Simulation summary

compound; system; functional; result
the second intermediate in the aqueous cleavage of the Si-N bond of Si(NH2)F2-N(SiH3)2 (a cluster model of silicon nitride) by H3PO4 with H3O⁺; "3 further explicit waters, etchant at 1 mol/L, its parts already together, associative path; at this point: adduct"; ωB97M-V/SMD//B3LYP-D4; "Wiberg bond index of the Si–N bond to the leaving group 0.64; charge of the central Si in Knizia's intrinsic atomic orbital scheme 1.86 e; IAO charge q(N) of the leaving atom -1.33 e"
fourth intermediate in the aqueous cleavage of the Si-N bond of SiF3-NHSiH3 (a cluster model of silicon nitride) by H3PO4; "6 further explicit waters, etchant at 1 mol/L, associative path; at this point: adduct"; ωB97M-V/SMD//B3LYP-D4; "Wiberg bond index of the Si–N bond to the leaving group 0.45; charge of the central Si in Knizia's intrinsic atomic orbital scheme 1.92 e; IAO charge q(N) of the leaving atom -0.93 e"
fourth transition state in the aqueous cleavage of the Si-N bond of Si(NH2)2(OH)-NHSiH3 (a cluster model of silicon nitride) by acid hydrolysis with H3O⁺; "2 further explicit waters, etchant at 1 mol/L, associative path; at this point: 2 H transfers"; ωB97M-V/SMD//B3LYP-D4; "Wiberg bond index of the Si–N bond to the leaving group 0.57; charge of the central Si in Knizia's intrinsic atomic orbital scheme 1.75 e; IAO charge q(N) of the leaving atom -1.09 e"
first transition state in the aqueous cleavage of the Si-N bond of Si(NHSiH3)2(OH)-NHSiH3 (a cluster model of silicon nitride) by F⁻ with NH4⁺; "3 further explicit waters, etchant at 1 mol/L, its parts already together, associative path; at this point: Si-F forms"; ωB97M-V/SMD//B3LYP-D4; "Wiberg bond index of the Si–N bond to the leaving group 0.76; IAO charge q(N) of the leaving atom -1.17 e; Si-F WBO (bond being formed) 0.23"